First-principles data

| Compound | Symmetry | Case | Functional | Remark | Result |
|---|---|---|---|---|---|
| gas-phase dissociation W(CO)4(PMe3)⁻ → W(CO)3(PMe3)⁻ + CO | - | - | ωB97M-V//ωB97X-D3(BJ) | not checked against measurements | dissociation energy at 0 K 2.18 eV |
| quartz (SiO2) | P3221 | gallium–lithium complex (Ga(Si)–Li(i)), charge -1, spin 1/2, about C1 symmetry, nucleus: O with 1 Si at 1.58 Å, 1 Li at 1.80 Å and 1 Ga at 2.11 Å, 2.11 Å from the atom with the most spin | PBEsol on HSE06 geometries | this charge is never the stable one | isotropic ¹⁷O hyperfine coupling a -137 MHz; axial ¹⁷O hyperfine coupling b (A∥ = a + 2b) -18.6 MHz; quadrupole coupling eQVzz/h of ¹⁷O -2.35 MHz; net spin on the atom (in its Voronoi cell) 0.134 electrons |
| cluster of 6 Pt atoms on Si(111) with each top Si atom bonded to one CH3 | - | - | r2SCAN+rVV10 | this method missed its lab check; reactions weren't searched for, so a lower one may exist | energy of a form that breaks surface bonds, relative to the lowest intact form -7.73 eV |
| HfO2(-111) (monoclinic, hydroxylated, terminal OH 2.3/nm², bridging OH 2.3/nm²) | - | band of the antisymmetric Hf-O stretch of O bonded to two Hf (mixed with the antisymmetric Hf-O stretch of O bonded to three Hf; one mode per cell) at the reacting site after the step O-H* + O-Hf(OH)3* → (O)2Hf(OH)2* + H2O (earlier: HfCl4 binds at O-H and loses Cl as HCl, then H2O replaces the grafted group's Cl with OH, releasing HCl (three times)), computational cell 1.3 nm² in area | rev-vdW-DF2 | not checked against measurements; the product may have lower forms; less sure, as it couples to atoms that were held | infrared intensity (per cell, field normal to the surface) 0.0 km/mol |
| H2 adsorbed on Ru(0001) precovered with 5.9 CO per nm² | - | 1.02 nm² cell | RPBE//rev-vdW-DF2 | the same calculation in rev-vdW-DF2 missed its lab check on clean surfaces | adsorption energy (negative if bound) -0.08 eV |
| polar orthorhombic (Pca21) HfO2 with Tb on 6.25% of the cation sites and compensating vacancies on 1.56% of the O sites | - | stress-free, single Hf30Tb2O63 special quasirandom structure, collective polarization reversal through the nonpolar tetragonal intermediate | r2SCAN+rVV10 | this method missed its lab check; the tetragonal structure is distorted; real films switch at far lower fields | intrinsic coercive field from the path's steepest slope (forward) 16.5 MV/cm; intrinsic coercive field from the path's steepest slope (backward) 12.2 MV/cm |
| amorphous phase of WO3 | - | reaction W-O + HF → W-F + H-O of one molecule with one W-O bond, at one 1.69 Å bond picked as typical, with the attacked W bonded to 6 O, and the leaving O to 1 W, with the molecule beside it, before it reacts | r2SCAN+rVV10 | a learned potential made the glass; its cells are open ones, with large voids | Bader charge of the attacked W 2.99 e; Bader charge of the leaving O -0.87 e; Bader charge of the molecule's F -0.78 e; Bader charge of the transferred H 0.76 e |
| hydroxylated α-Al2O3(0001), with 15.3 bridging OH per nm² | - | surface O atom (bonded to 2 Al, and to Al of the adsorbate; accepting an H bond from O; 0.1 Å below the adsorbate-free surface's top heavy atom) beside the adsorbed product of the step O-AlMe(OiPr)* + O3 → O-Al(OiPr)(OOOMe)* (earlier: AlMe2(OiPr) monomer binds at O-H and loses Me as CH4), coverage 0.73 per nm² | PBEsol ΔSCF on r2SCAN+rVV10 geometries | its lab check passed, but had no case like this; the product may have lower forms | core-level O 1s binding energy (from the vacuum level of the adsorbate-free surface, calibrated to one measured line) 534.01 eV; core-level O 1s binding-energy shift (relative to the substrate's own line) -0.33 eV |
| interstitial O near the interface of monoclinic HfO2(001) on amorphous SiO2 | - | 2.2 Å into the monoclinic HfO2 from interface 1, bonded to 2 Hf + 1 O at charge +2, bonded to 2 Hf + 1 Si at charge -2 | HSE06 | one site in one model; a metastable level; the defect moves or rebonds away from this site; not converged with the cell's size; its depth differs with its charge; this method missed its lab check; includes rebonding | mass-weighted displacement ΔQ between the charge states (0/-1) 23.8 amu^½ Å |
| reaction Ru(C6H6)(chd)(g) + Al(CH3)3(g) → RuAl(s) + 37/18 C6H6(g) + 8/3 CH4(g) | - | chd: 1,3-cyclohexadiene | optB88-vdW//rev-vdW-DF2 | this method missed its lab check, putting depositions too far uphill | electronic reaction energy -3.95 eV; reaction free energy with each gas at 1 bar (200 °C) -5.39 eV; reaction free energy with each gas at 1 bar (300 °C) -5.68 eV; reaction free energy with each gas at 1 bar (400 °C) -5.97 eV |
| amorphous In-Ga mixed oxide with a molar In-to-Ga ratio of 1:1 | - | O atom (neighbours In at 2.04 Å (which has 5 O), In at 2.05 Å (6 O), In at 2.16 Å (5 O)), pristine structure from quench run 6, 1 eV line broadening, absolute energy scale set by the measured peak of ZnO | r2SCAN with a full core hole | not checked against measurements; a learned potential made the glass | peak cross-section of the O K-edge absorption (1st of 5 peaks) 1.14 Mb; peak cross-section of the O K-edge absorption (2nd of 5 peaks) 0.70 Mb; peak cross-section of the O K-edge absorption (3rd of 5 peaks) 0.52 Mb; peak cross-section of the O K-edge absorption (4th of 5 peaks) 0.59 Mb; peak cross-section of the O K-edge absorption (5th of 5 peaks) 0.49 Mb |
| reactant complex of the gas-phase abstraction Al(CH3CH(CH3)O)(CH3)2 + F → Al(CH3C(CH3)O)(CH3)2 + HF | - | doublet spin state | r2SCAN-D4//ωB97X-D3(BJ) | not checked against measurements | enthalpy at 298 K relative to the separated reactants -368.0 kJ/mol |
| In-Ga-Zn oxide (amorphous, 1:3:2 metal atomic ratio) | - | O atom (bonded to 3 Ga; 3.10 Å from the defect) at an O vacancy holding one H (charge +1; as H on metal; the missing O was bonded to 3 Ga; nearest metals Ga at 1.8 Å, Ga at 1.8 Å, Ga at 3.3 Å, Ga at 3.4 Å and Ga at 3.4 Å) | HSE06 on r2SCAN geometries | such values missed their lab check; a learned potential made the glass | quadrupole coupling C_Q of ¹⁷O -5.54 MHz |
| MoCl2_ads → MoCl_ads + Cl_ads on silicon-terminated Mo5Si3(110) | - | - | rev-vdW-DF2 | the barrier may be too low, as DFT didn't follow the whole path | Mo-Cl distance in the transition state (breaking bond) 3.25 Å; magnitude of the transition state's imaginary frequency (rigid slab) 108 cm-1; net Bader charge on the adsorbate in the transition state -0.52 e; zero-point correction to the forward barrier -0.02 eV |
| single hafnium adatom at the B-type step edge, with its triangular microfacet, on iridium (111) | - | - | transition-state theory on RPBE with r2SCAN+rVV10's prefactor | the same calculation in r2SCAN+rVV10 missed its lab check on barriers | rate per path of hopping along the step's foot (25 °C) 120 s⁻¹; rate per path of hopping along the step's foot (100 °C) 13000 s⁻¹; rate per path of hopping along the step's foot (250 °C) 2.6e+06 s⁻¹; rate per path of hopping along the step's foot (400 °C) 4.9e+07 s⁻¹ |
| breaking by HF in the presence of H3O⁺, in water, of the Si-Si bond of an edge SiH(OH)-Si on a ten-atom silicon cage capped with H (a (100)-face cluster model of silicon) | - | associative reaction path, 1 M etchant as a preformed complex, 3 added explicit waters | PBE0-D3(BJ)/SMD//B3LYP-D4 | this method missed its lab check | Gibbs energy of the reactant complex relative to the separated reactants (25 °C) 14.4 kJ/mol; Gibbs energy of the first transition state relative to the separated reactants (Si-F forms and H transfer, 25 °C) 74.8 kJ/mol; Gibbs energy of the intermediate relative to the separated reactants (adduct, 25 °C) 70.0 kJ/mol; Gibbs energy of the second transition state relative to the separated reactants (Si-Si breaks and 2 H transfers, 25 °C) 102.7 kJ/mol; Gibbs energy of the product complex relative to the separated reactants (25 °C) -50.7 kJ/mol |
| amorphous In-Zn oxide (In:Zn = 5:1) | - | O atom (bonded to 3 In at 2.05 to 2.09 Å), defect-free, quenched sample 4 | r2SCAN | such values missed their lab check; a learned potential made the glass | quadrupole coupling C_Q of ¹⁷O 5.01 MHz; field-gradient asymmetry η 0.14 |
| In-Ga-Zn oxide (amorphous, 4:2:3 metal atomic ratio) | - | O atom (neighbours Zn at 1.92 Å (which has 3 O), Ga at 2.10 Å (5 O), In at 2.10 Å (5 O), In at 2.58 Å (6 O); 3.3 Å from the defect) at an O vacancy (charge 0; the missing O was bonded to 1 In, 1 Ga and 1 Zn; nearest metals Ga at 1.5 Å, In at 1.7 Å, Zn at 2.3 Å, In at 3.2 Å and Zn at 3.4 Å), spectrum broadened by 1 eV, photon energies calibrated using the experimental ZnO peak | LAK with a full core hole on r2SCAN geometries | such values missed their lab check; a learned potential made the glass | onset of the O K-edge absorption (where the cross-section reaches 0.25 Mb) 531.53 eV; centroid of the O K-edge absorption (over 528 to 548 eV) 538.15 eV; peak energy of the O K-edge absorption (1st of 3 peaks) 533.0 eV; peak energy of the O K-edge absorption (2nd of 3 peaks) 536.2 eV; peak energy of the O K-edge absorption (3rd of 3 peaks) 540.3 eV |
| TiN(111), with a full layer of NH in the places of the next N | - | Al atom (in C4H10AlO; bonded to O and C, and to 2 N of the surface) of the adsorbed product of the step N-H* + AlMe2(OiPr) → N-AlMe(OiPr)* + CH4, coverage 1.08 per nm² | r2SCAN on r2SCAN+rVV10 geometries | an idealized termination; the product may have lower forms; the hole is probably overscreened in this small cell | Bader charge of Al (with the core hole, counting its charge) 2.61 e; adsorbate's gain of Bader electrons with the core hole (which overstates the charge transfer) 0.53 |
| ZrN(100) slab, initially bare, with F surface coverage of 28.6 atoms per square nanometre | - | reaction 1/2 F2(g) → F(surface), periodic surface cell, 0.84 nm² in area | rev-vdW-DF2//r2SCAN+rVV10 | not checked against measurements; a rebuilt layer, which a real surface needn't reach; its electronic state is in doubt; the slab may be too thin | mean reaction energy (from zero up to this coverage) -4.04 eV; mean reaction energy (from 19.1 per nm² up to this coverage) -3.73 eV |
| elementary step SiH(CH3)3* → Si(CH3)3* + H* on Si-covered Mo(110) with 10.7 preadsorbed Si atoms per nm² | - | slab area 1.12 × 10⁻¹⁴ cm² per cell | harmonic transition-state theory on optB88-vdW//rev-vdW-DF2 | the same calculation in rev-vdW-DF2 missed its lab check on clean surfaces' barriers; may be too fast, as any rise to the separated fragments isn't counted | log10 of the forward rate constant in s⁻¹ (200 °C) 9.8; log10 of the forward rate constant in s⁻¹ (300 °C) 10.2; log10 of the forward rate constant in s⁻¹ (400 °C) 10.5; log10 of the reaction probability per collision from the gas (300 °C) -0.9 |
| amorphous In-Ga mixed oxide with a molar In-to-Ga ratio of 1:2 | - | In atom (with a share of the trapped electrons; neighbours O at 2.11, 2.12, 2.24 and 2.24 Å; nearest metal Ga at 2.64 Å; 1.62 Å from the defect) at an O vacancy (charge 0; the missing O was bonded to 2 In and 1 Ga; nearest metals In at 1.6 Å, Ga at 1.8 Å, In at 2.7 Å, Ga at 3.0 Å and Ga at 3.3 Å) | HSE06 on r2SCAN geometries | such values missed their lab check, which had only other elements; a learned potential made the glass | quadrupole coupling C_Q of ¹¹⁵In -234 MHz; field-gradient asymmetry η 0.59 |
| In-Ga-Zn oxide (amorphous, 2:3:1 metal atomic ratio) | - | In atom (bonded to 5 O; 3.99 Å from the defect) at an O vacancy (charge 0; the missing O was bonded to 2 Ga and 1 Zn; nearest metals Ga at 1.5 Å, Zn at 1.8 Å, In at 2.5 Å, Ga at 3.0 Å and Zn at 3.2 Å) | r2SCAN | not checked against measurements; a learned potential made the glass; with the core hole its sign may differ | initial-state In 1s binding-energy shift (relative to its element's mean in the defect-free film) -0.17 eV; initial-state In 1s binding-energy shift (relative to the same atom without the defect) -0.12 eV |
| ordered Ga0.875Al0.125As | F-43m | molybdenum-on-aluminum substitution (MoAl), atomically ordered alloy, each species in equilibrium with its pure elemental phase | rev-vdW-DF2 with HSE06 band edges | not checked against measurements | formation energy with Fermi level in mid gap 3.21 eV; most stable charge with Fermi level in mid gap 1 e |